YSc6Zr in P-6m2, (0001) surface, outermost layer Sc3Zr, subsurface YSc3; DFT-r2SCAN; WF 3.76 eV
potassium ozonide in I4/mcm, (211) surface, outermost layer O, subsurface 2 K, from the bulk band edges; DFT-HSE06; conduction band minimum below the vacuum level 3.12 eV
Sr2MgTeO6 in C2/m, (31-1) surface, ending in O over O, from the bulk band edges; DFT-HSE06; valence band maximum below the vacuum level 7.63 eV
BaSc2Te4 in Pnma, La_Ba; DFT-HSE06; trap level E_t − E_v (+/0) 1.02 eV; donor ionization energy (+/0) 0.02 eV